Task: estimate the DD-r2SCAN result for a palladium-on-zirconium substitution in monoclinic ZrO2 (net spin 1 μB at charge +1 and 0 μB at charge 0) (remark: the same atoms are lower as another defect; the host also self-traps holes; such values missed their lab check).
Answer: vertical photoionization energy (hole release from charge +1) 2.14 eV

Q: What does r2SCAN ΔSCF on r2SCAN+rVV10 geometries give for a surface O atom (bonded to H and 2 Al, and to Mg of the adsorbate; level with the adsorbate-free surface's top heavy atom; one of 3 alike) beside intact adsorbed Mg(EtCp)2 on hydroxyl-covered (0001) face of alpha-Al2O3 bearing 15.3 bridged OH groups per square nanometre (coverage 0.73 per nm²) (remark: its lab check passed, but had no case like this; partly dissociated, with a bond stretched by over 18%)?
A: The core-level O 1s binding energy (from the vacuum level of the adsorbate-free surface, calibrated to one measured line) is 536.02 eV, the core-level O 1s binding-energy shift (relative to the substrate's own line) is 1.78 eV, the initial-state part of the O 1s shift (relative to the substrate's own line) is 1.14 eV and the final-state (screening) part of the O 1s shift (relative to the substrate's own line) is 0.64 eV.

Q: What does r2SCAN give for an O atom (neighbours In at 2.10 Å (which has 4 O), Zn at 2.10 Å (4 O), In at 2.14 Å (5 O), In at 2.59 Å (5 O); 2.38 Å from the defect) at an O vacancy with one H 2.4 Å away (charge 0; as H on metal; the missing O was bonded to 2 In and 1 Zn; the metals nearest to the vacant site are In at 1.8 Å, Zn at 1.8 Å, In at 2.4 Å, In at 3.1 Å and Zn at 3.7 Å) in amorphous InZnO_x (In/Zn = 1/2) (remark: not checked against measurements; a learned potential made the glass; this form is never the stable one in HSE06)?
A: The isotropic ¹⁷O hyperfine coupling is -46.4 MHz, the principal ¹⁷O hyperfine value (smallest in size) is -37.4 MHz, the principal ¹⁷O hyperfine value (middle in size) is -38.1 MHz and the principal ¹⁷O hyperfine value (largest in size) is -63.8 MHz.

Task: estimate the PBEsol result for anatase TiO2 with 1 Sc for Ti and 1 interstitial Li in 16 formula units (lowest arrangement found, stress-free) (remark: the same calculation in r2SCAN+rVV10 missed its lab check; the rutile cell can't hold a distortion that may lower it; these methods wrongly put other TiO2 phases below rutile).
Answer: energy relative to the rutile phase -76.6 meV per formula unit

Q: What does PBEsol give for a random distribution of Zn on the W sublattice of W in No. 229 (12.0 per 100 lattice sites)?
A: The density is 18.4 g/cm³ and the volume change from the perfect crystal with as many sites (uncertain by 0.5 points or more) is -1.3 %.

Task: estimate the PBEsol in Quantum ESPRESSO on r2SCAN+rVV10 geometries result for a T-phase (P4mm) BaTiO3 (001) layer between two grounded Rh (001) contacts (17 cation planes thick, ending in BaO, fcc Rh strained to fit the film, abrupt single-domain model) (remark: the same calculation in HSE06 missed its lab check; a band edge may be pinned at the Fermi level).
Answer: electron barrier (interface that the polarization points away from) 0.23 eV, electron barrier (interface that the polarization points toward) 0.61 eV, hole barrier (interface that the polarization points away from) 1.60 eV and hole barrier (interface that the polarization points toward) 1.22 eV

Q: What does rev-vdW-DF2 give for substitutional H at a site 1.2 Å below the Cu(110) surface (H sits at the side of the vacancy, whose formation is included) (remark: this method missed its lab check on pure metals; metastable, as a structure with a displaced host atom lies lower)?
A: The substitution energy (H taken from gaseous ½ H2, Cu returned to solid Cu) is 0.84 eV and the segregation energy (from the like site 3.7 Å deep, negative if this site is favored) is -0.48 eV.

Q: What does HSE06 give for an iron-on-gallium substitution in GaAlSb2 in No. 115 (an ordered alloy) (remark: spin-orbit coupling matters here, and is left out; less sure for a partly filled d or f shell; this method missed its lab check)?
A: The transition level above valence band (0/-1) is 0.10 eV and the transition level below conduction band (0/-1) is 0.99 eV.

Q: What does r2SCAN give for an In atom (bonded to 6 O; 3.91 Å from the defect) at an O vacancy with one H 2.3 Å away (charge -1; as H on metal; the missing O was bonded to 1 In and 3 Zn; the metals nearest to the vacant site are In at 1.9 Å, Zn at 2.0 Å, Zn at 2.2 Å, Zn at 2.2 Å and In at 3.0 Å) in amorphous InZnO_x (In/Zn = 1/1) (remark: not checked against measurements; a learned potential made the glass; it may ionize in a larger cell; metals trap two of the electrons, and in HSE06 such forms are almost never as stable as charge +1; without the cell's charged background, about 0.2 eV higher per unit of positive charge; with the core hole its sign may differ)?
A: The initial-state In 1s binding-energy shift (relative to its element's mean in the defect-free film) is -0.21 eV and the initial-state In 1s binding-energy shift (relative to the same atom without the defect) is -0.05 eV.

Task: estimate the rev-vdW-DF2 result for MoO(acac)2(OH) adsorbed on Mo(111) (acac: acetylacetonate) (remark: close to its periodic image, so may depend on the cell's size).
Answer: shortest bond from adsorbate Mo to surface Mo 2.56 Å, shortest bond from adsorbate C to surface Mo 2.31 Å, shortest bond from adsorbate O to surface Mo 2.01 Å, longest C-C bond length within the adsorbate 1.50 Å, longest C-O bond length within the adsorbate 1.45 Å and longest Mo-O bond length within the adsorbate 2.29 Å

Q: What does RPBE//rev-vdW-DF2 give for the reaction TaCl* → Ta* + Cl* on Al-terminated Al3Ta(110) precovered with 17.2 Al per nm² (1.4 nm² cell) (remark: the surface itself rearranges; a lower path, on which other bonds change too, may exist; the top lies below the separated reactants or products)?
A: The activation barrier from the adsorbed reactant is 1.41 eV.

Q: What does ωB97M-V/SMD//B3LYP-D4 give for F⁻-induced cleavage of the Si-C bond of SiF3-C6H5 in water (cluster model of an as-deposited or plasma-treated low-k film) (3 further explicit waters, etchant at 1 mol/L, associative path) (remark: this method missed its lab check)?
A: The gas-phase electronic part of the Gibbs energy barrier at 25 °C is 135.8 kJ/mol, the continuum solvation part of the Gibbs energy barrier at 25 °C is -16.3 kJ/mol, the zero-point part of the Gibbs energy barrier at 25 °C is -8.0 kJ/mol, the thermal enthalpy part of the Gibbs energy barrier at 25 °C is -5.1 kJ/mol and the entropic (-TΔS) part of the Gibbs energy barrier at 25 °C is 11.1 kJ/mol.

Q: What does rev-vdW-DF2 give for an ordered monolayer of the phosphonic acid C6H2F5O3P (R-PO(OH)2 → RPO3H* + H*, R = pentafluorophenyl, H* on a surface anion) on clean wurtzite ZnO(10-10) (2.98 molecules per nm², 1 per cell) (remark: this kind of calculation missed its lab check)?
A: The monolayer thickness (from the uncoated surface's top atom to the molecules', not counting H) is 8.0 Å.

Q: What does PBEsol on HSE06 geometries give for Cr on C's site in C in Fd-3m (charge 0, spin 1, about Td symmetry, nucleus: Cr with 12 C at 1.78 to 2.57 Å, part of the defect and with the most spin) (remark: not checked against measurements)?
A: The quadrupole coupling eQVzz/h of ⁵³Cr is 0.00 MHz.

Task: estimate the HSE06 (partly with r2SCAN force constants) + T-matrix and Boltzmann transport result for the fluorine interstitial in AlAs (charge -1, no free-carrier scattering, 1e20 defects/cm³) (remark: the same calculation in r2SCAN missed its lab check on dopants that give free carriers; the defect's scattering is probably a little low).
Answer: lattice thermal conductivity at 300 K (free paths limited by boundaries to 20 nm) 7.12 W/(m K), lattice thermal conductivity at 300 K (free paths limited by boundaries to 100 nm) 15.2 W/(m K) and lattice thermal conductivity at 300 K (free paths limited by boundaries to 1000 nm) 29.0 W/(m K)

Task: estimate the r2SCAN+rVV10 + harmonic transition-state theory on rescaled r2SCAN geometries and vibrations result for chlorine interstitial migration in RuTi in No. 221 (remark: not checked against measurements; most of the impurity would be trapped at vacancies, so a measured diffusivity would be lower).
Answer: log10 of the diffusivity in m²/s (100 °C) -23.7, log10 of the diffusivity in m²/s (400 °C) -16.0, log10 of the diffusivity in m²/s (800 °C) -12.4, activation energy of diffusion (Arrhenius slope at 400 °C) 1.29 eV and log10 of the diffusion prefactor D0 in m²/s (400 °C) -6.3

Q: What does r2SCAN+rVV10//rev-vdW-DF2 give for the reaction Ru(dmbd)(CO)2* → Ru(dmbd)(CO)* + CO* on Ru(10-15) (dmbd: 2,3-dimethylbutadiene) (remark: the same calculation in rev-vdW-DF2 missed its lab check; a bond is so stretched that an adsorbate may be little more than its pieces; the path may not begin at the reactant's pose; no saddle, as the path falls straight to the products)?
A: The energy of the proposed path's top above the adsorbed reactant is 0.04 eV.

Q: What does r2SCAN ΔSCF on r2SCAN+rVV10 geometries give for a C atom (in CH3O; bonded to 3 H and O) of the adsorbed product of the step MeOH → OMe* + H* (MeOH dissociates at a bond to H) on pristine TiN (100) facet (coverage 0.86 per nm²) (remark: not checked against measurements; the program warned about the relaxation's electronic state; the product may have lower forms; the hole is probably overscreened in this small cell)?
A: The core-level C 1s binding-energy shift (relative to C bonded to 3 H and O in gaseous MeOH, after adding the adsorbate-free surface's work function) is -2.94 eV and the final-state (screening) part of the C 1s shift (relative to C bonded to 3 H and O in gaseous MeOH, after adding the adsorbate-free surface's work function) is -2.40 eV.

Task: estimate the transition-state theory with Eckart tunneling on PW6B95-D3(BJ)//ωB97X-D3(BJ) result for the reaction of TiCl3I with HI to form TiCl2I2 and HCl in the gas phase (remark: the same calculation in ωB97M-V missed its lab check on rates).
Answer: log10 of the rate constant in cm³ molecule⁻¹ s⁻¹ (100 °C, high-pressure limit) -21.7, log10 of the rate constant in cm³ molecule⁻¹ s⁻¹ (200 °C, high-pressure limit) -19.9, log10 of the rate constant in cm³ molecule⁻¹ s⁻¹ (300 °C, high-pressure limit) -18.6 and log10 of the rate constant in cm³ molecule⁻¹ s⁻¹ (400 °C, high-pressure limit) -17.8

Q: What does rev-vdW-DF2 give for Ir(CH2CHCH2)(CO)3 adsorbed on Ir(111) already carrying 5.6 CO adsorbates per square nanometre (1.61 nm² cell) (remark: a bond is so stretched that an adsorbate may be little more than its pieces; a ligand is bound by another atom than usual; an adsorbed state may be short-lived)?
A: The net Bader charge on the adsorbate is -0.35 e, the work function change on adsorption is -0.46 eV and the highest harmonic wavenumber of the adsorbate is 3145 cm-1.

Q: What does r2SCAN with half a core hole give for an O atom (neighbours Ga at 1.93 Å (which has 4 O), In at 2.11 Å (5 O), In at 2.28 Å (6 O), In at 2.44 Å (6 O)) in amorphous In-Ga oxide (In:Ga = 2:1) (defect-free, quenched sample 6, 1 eV broadening, energy scale calibrated to ZnO's measured peak) (remark: such values missed their lab check; a learned potential made the glass)?
A: The onset of the O K-edge absorption (where the cross-section reaches 0.25 Mb) is 531.96 eV, the centroid of the O K-edge absorption (over 528 to 548 eV) is 538.51 eV, the peak energy of the O K-edge absorption (1st of 2 peaks) is 533.9 eV and the peak energy of the O K-edge absorption (2nd of 2 peaks) is 539.1 eV.

Q: What does LAK ΔSCF on r2SCAN geometries give for the nearest metal to an H on metal at an O vacancy holding one H (charge -1; with two electrons trapped on metals) in amorphous phase of In-Ga-Zn-O with 2:3:1 cation stoichiometry (remark: not checked against measurements; a learned potential made the glass; without the cell's charged background, about 0.2 eV higher per unit of positive charge; most sites are probably less stable than at charge +1)?
A: The core-level In 3d binding-energy shift (relative to its element's mean in the defect-free film, mean over 5 sites where that is In) is -0.09 eV, the core-level In 3d binding-energy shift (relative to its element's mean in the defect-free film, lowest of 5 sites where that is In) is -0.53 eV and the core-level In 3d binding-energy shift (relative to its element's mean in the defect-free film, highest of 5 sites where that is In) is 0.25 eV.

Task: estimate the HISS result for Ga on Hf's site near the interface of amorphous HfO2 on amorphous InGaZn4O7 (6.0 Å into the amorphous HfO2 from interface 2, at a site bonded to 6 O) (remark: one site in one model; involves a charge at which the stack's own anions bond to each other; the same calculation in HSE06 missed its lab check).
Answer: transition level above valence band of amorphous InGaZn4O7 (+1/-1) 2.26 eV

Q: What does PBEsol give for interstitial Pd in BN in F-43m (in the lowest form on its migration path) (remark: not checked against measurements)?
A: The relaxation volume (charge 0) is 22.1 Å³.